Calculated properties

Crystal  Space group  Theory  Mean electron mass [electron masses]
In₂GaAl₃N₆  Cm  GGA-PBEsol  0.19